First-principles data

Gd/Ta co-substituted Pca2₁ Hf₀.₅Zr₀.₅O₂ (Gd on 12.5% of cation sites, Ta on 12.5% of cation sites), stress-free, one quasi-random Hf12Zr12Gd4Ta4O64 cell, single domain, axis 1 the long one and 3 along the polarization as counted from fluorite; DFT-LDA (remark: not checked against measurements); elastic modulus C11: 381 GPa; elastic modulus C22: 387 GPa; elastic modulus C33: 355 GPa; elastic modulus C23: 132 GPa; elastic modulus C13: 123 GPa; elastic modulus C12: 160 GPa
Si, Tc_Si center, charge +1, spin 1, about Td symmetry, nucleus: Si with 4 Si at 2.35 to 2.37 Å, 3.89 Å from the atom with the most spin, mean of 12 alike; PBEsol on HSE06 geometries (remark: not fully relaxed; another electronic state than HSE06's; not a gapped ground state in this method); spin-up minus spin-down electron count in the atom's Voronoi cell: 0.010 electrons
amorphous InGaZnO4 (cooled at 270 K/ps), O atom (bonded to 2 In and 1 Zn; 2.89 Å from the defect) at interstitial H (charge -1; as H on metal; nearest metals In at 1.8 Å, In at 2.8 Å, Zn at 3.1 Å, Ga at 3.1 Å and Zn at 3.3 Å); LAK on r²SCAN geometries (remark: such values missed their lab check; a learned potential made the glass; usually not the lowest form at this charge); ¹⁷O QCC (C_Q): 4.14 MHz
gas-phase dissociative electron attachment e⁻ + SiMe2(NH2)2 → SiMe(NH2)2 + CH3⁻; r²SCAN-D4//ωB97X-D3(BJ) (remark: not checked against measurements); E_th (thermochemical, 0 K): 3.76 eV
monoclinic HfO₂, nearest-neighbor Hᵢ–Nb_Hf pair, charge 0, C1 symmetry, local vibrational mode: the 3rd highest of 3; r2SCAN meta-GGA; harmonic frequency ω: 997 cm⁻¹
theta-Al₂O₃, nearest-neighbor Hᵢ–Hᵢ pair, in its lowest form at each charge; DD-r²SCAN (remark: not checked against measurements); V_rel (q = 0): 6.0 Å^3; slope of the defect formation energy versus biaxial strain in the (001) plane (tensile positive) for charge state 0: -131 meV/%; strain derivative of the defect formation energy under uniaxial tension along [100], charge state 0: -73 meV/%
gaseous NiH(dmap), name: (1-dimethylamino-2-propoxo)hydridonickel; ωB97M-V//ωB97X-D3(BJ) (remark: not checked against measurements; spin-contaminated); vertical IE: 8.52 eV
monoclinic (P21/c) ZrO2 with La on 12.5% of the cation sites and compensating vacancies on 3.12% of the O sites, clamped to the polar phase's (111) plane at +2% biaxial strain, in its own lowest orientation, one quasi-random Zr28La4O62 cell; r²SCAN+rVV10; mass density: 6.002 g/cm^3; effective polar vibrational mode frequency: 310 cm⁻¹
amorphous phase of In-Ga-Zn-O with 2:2:1 cation stoichiometry, 28 In atoms, defect-free, quenched sample 8; r2SCAN meta-GGA (remark: such values missed their lab check, which had only other elements; a learned potential made the glass); mean absolute C_Q(¹¹⁵In) (all sites): 201 MHz; magnitude of the ¹¹⁵In quadrupole coupling constant C_Q averaged over the 10 atoms with 5 O nearest neighbors: 198 MHz; magnitude of the ¹¹⁵In quadrupole coupling constant C_Q averaged over the 17 atoms with 6 O nearest neighbors: 195 MHz
NiCp2 adsorbed on bare anatase TiO2(101), coverage 0.86 per nm², intact; r²SCAN+rVV10 (remark: the gap nearly closes, so it's sensitive to the cell and method); net Bader charge of the adsorbate: 0.12 e; change in vacuum level on adsorption: -0.82 eV; absolute value of the Hirshfeld magnetic moment on the adsorbate: 1.89 Bohr magnetons
gas-phase reaction MoO2(NH2)2 → MoO2(NH2) + NH2; PBE0-D3(BJ); r(Mo-N), leaving ligand, reactant geometry: 1.934 Å; cumulative Wiberg-Mayer bond order of the leaving ligand to the remaining fragment: 0.95; inverse compliance constant of the breaking bond: 383 N/m; Bader fragment charge of the leaving ligand before dissociation: -0.44 e; ΔE_elec for dissociation into unrelaxed fragments: 399 kJ mol⁻¹
P21/c HfO₂ with 12.5% of the cations replaced by Al, charge-balanced by O vacancies at 3.12% site concentration, clamped to the polar phase's (111) plane at 0% biaxial strain, in its own lowest orientation, one quasi-random Hf28Al4O62 cell; r²SCAN+rVV10; effective coordination number of Al: 4.9; average bond length of Al: 1.871 Å; effective coordination number of Hf: 6.1; average bond length of Hf: 2.107 Å; effective coordination number of O: 3.0; average bond length of O: 2.071 Å
gaseous Cl2, 10 Pa in 100 Pa of N2; unimolecular rate theory on r²SCAN-D4//PBE0-D3(BJ) (remark: the same calculation in ωB97M-V missed its lab check on main-group rates); log k upper limit (base 10, k in s⁻¹) for total one-step unimolecular decomposition at 100 °C: -26.4; log k upper limit (base 10, k in s⁻¹) for total one-step unimolecular decomposition at 200 °C: -19.4; log k upper limit (base 10, k in s⁻¹) for total one-step unimolecular decomposition at 300 °C: -14.9; log k upper limit (base 10, k in s⁻¹) for total one-step unimolecular decomposition at 400 °C: -11.7
Cu5Sn2Te7 (C2), r2SCAN structure, axes b < c < a; HSE06 + Boltzmann transport with a constant mean free path (remark: not checked against measurements; without dispersion, so weakly bound layers or chains may lie too far apart); three-axis average of the transverse orbital MR at a field-mean free path product of 100 T nm: 2.1 %; three-axis average of the transverse orbital MR at a field-mean free path product of 1000 T nm: 48 %; orbital LMR at B × MFP = 100 T nm (mean of three axes): 1.3 %; orbital LMR at B × MFP = 1000 T nm (mean of three axes): 25 %
gas-phase dissociation BCl(NEt2)⁺ → BCl + NEt2⁺ (rearranged); ωB97M-V//ωB97X-D3(BJ) (remark: not checked against measurements); fragmentation energy at 0 K: 2.64 eV
an adlayer of NO on Sc/Si-terminated ScSi(010) (axes c < a < b), 1.16 nm² cell; rev-vdW-DF2 (remark: the surface itself rearranges; lies above a mixture of thinner and denser layers in rev-vdW-DF2; the program warned about an electronic state); work function at a coverage of 5.2 per nm²: 4.29 eV; average Bader charge per adsorbate at a coverage of 5.2 nm⁻²: -2.00 e
NH₃/O-terminated TiN(111), O filling the next N layer, one in three O bearing H, coverage 1.08 per nm², intact; r²SCAN+rVV10 (remark: not checked against measurements; an idealized termination); E_ad (negative values indicate attraction to the surface): -0.71 eV
amorphous SiO₂ (densified), one triplet O2 molecule; transition-state theory on rev-vdW-DF2 on r²SCAN+rVV10 geometries (remark: not checked against measurements; the glass is a bond-switching model; the search can miss sites where the gas takes an electron or reacts; uncertain by an order of magnitude or more; a real film may be far more permeable; in some cells a lower path may be missing); lg P at 25 °C (permeability P in mol/(m·s·Pa), dilute permeant, median over 5 cells): -44.5; lg P at 200 °C (permeability P in mol/(m·s·Pa), dilute permeant, median over 5 cells): -33.9; lg P at 400 °C (permeability P in mol/(m·s·Pa), dilute permeant, median over 5 cells): -28.4; lg P at 900 °C (permeability P in mol/(m·s·Pa), dilute permeant, median over 5 cells): -22.8
a 2-atom Al cluster on Co(0001), lowest flat-lying form; RPBE; d_min(Al-Al) in the cluster: 2.68 Å; closest contact with a surface Co atom: 2.39 Å; total Bader charge of the cluster: 1.46 e; net Hirshfeld spin moment of the cluster: 0.2 Bohr magnetons; adhesion energy from a single-point free-cluster reference at the supported geometry (positive if bound): 5.04 eV
β-Si3N4(0001) with 6.0 NH2 and 6.0 NH per nm², band of the umbrella of CH3 bonded to C (one mode per cell) at the reacting site after the step N-H* + Si(nPr)Cl3 → N-Si(nPr)Cl2* + HCl, 1.5 nm² cell; DFT (PBEsol) (remark: not checked against measurements; the product may have lower forms); I_IR per cell (E ⊥ surface): 2.9 km/mol
the gas-phase ion-pair formation e⁻ + ZrCpF → ZrCp⁺ + F⁻ + e⁻; r²SCAN-D4//ωB97X-D3(BJ) (remark: not checked against measurements); E_th (thermochemical, 0 K): 9.07 eV
adsorbed Ta(CH₃)₂ on ε-TaN(10-11) (N termination); rev-vdW-DF2; minimum adsorbate–surface Ta–N distance: 1.97 Å; shortest adsorbate-surface Ta-Ta bond length: 2.81 Å; minimum adsorbate–surface C–Ta distance: 2.35 Å; minimum adsorbate–surface H–Ta distance: 2.20 Å; longest Ta-C bond length in the adsorbate: 2.31 Å; longest C-H bond length in the adsorbate: 1.13 Å
layer-ordered wurtzite GaN with Sc on 50% of cation sites, all in every second (0001) cation layer, stress-free, Ga24Sc24N48 cell; r2SCAN meta-GGA (remark: not checked against measurements); v_L along c at constant D: 7.05 km/s
bixbyite In₂O₃, nearest-neighbor Oᵢ–Ti_In pair, charge 0, spin 1/2, on the In site with 6 O at a mean 2.19 Å, about C1 symmetry, nucleus: In with 6 O at 2.12 to 2.27 Å, 2.64 Å from the atom with the most spin; HSE06 hybrid DFT (remark: this charge is never the stable one; the isotropic part lacks core polarization); ¹¹⁵In hyperfine A-tensor eigenvalue with the smallest absolute value: -61.9 MHz; ¹¹⁵In A-tensor principal component (middle in magnitude): -66.7 MHz; A(¹¹⁵In) principal value (largest in magnitude): -67.4 MHz